At the DFT (PBEsol) level, adsorbed I* on the (111) facet of Cu (copper) (space group Fm3̄m) (I adsorbed at the close-packed B step (triangular microfacet) of unreconstructed stepped (332) with 11.7 Å wide terraces, coordinated to 2 edge, 2 terrace and 1 step-base Cu, one adsorbate every 7.6 Å along the step) (remark: not checked against measurements) shows an E − E(most stable terrace site) of -0.07 eV.

According to DFT (PBEsol), adsorbed H* on the (110) facet of NiAl (nickel monoaluminide) (space group Pm3̄m) (unreconstructed vicinal (5 4 1̄) surface, steps along [11̄1], 10.5 Å terraces, one H per 9.9 Å of step, H at the step bonded to 1 step-edge Ni and 1 step-edge Al) (remark: not checked against measurements) has an E − E(most stable terrace site) of -0.03 eV.